Crystal, System, Theory, Ionization potential [eV]
In2Te3, sheet, DFT (PBE), 4.79